Calculated properties

crystal & symmetry & functional & remark & mixing energy relative to Y$_3$Ru$_2$Ni and Lu$_3$Ru$_2$Ni in the P4/mmm structure [meV per atom] \\
\hline
YLu$_5$Ru$_4$Ni$_2$ & I4/mmm & vdW-DF2 & doubtful: it includes the strain energy of another functional's geometry & 2.680 \\